Simulation summary

the gas-phase reaction CuCp(PH3) → CuCp + PH3 by PBE0-D3(BJ) -> Cu-P distance to the leaving ligand in the reactant 2.096 Å, total Wiberg-Mayer bond order to the leaving ligand 0.61, relaxed force constant of the bond that breaks 190 N/m, Bader charge on the leaving ligand in the reactant 0.15 e, electronic dissociation energy to unrelaxed fragments 192 kJ/mol